formula	case	theory	remark	zinc-67 quadrupolar coupling C_Q [MHz]	electric field gradient asymmetry parameter
amorphous InGaZnO4 of low density (4.75 g/cm³)	Zn atom (bonded to 3 O at 1.85 to 1.89 Å), defect-free, quenched sample 1	r2SCAN	such values missed their lab check; a learned potential made the glass	58.9	0.16